Calculations on RbLi2O3 (#44) with PBEsol (remark: doubtful: the cell and its end members may not have kept one structure) yield a formation energy referenced to the Immm phases of RbO and LiO of 92.41 meV per atom.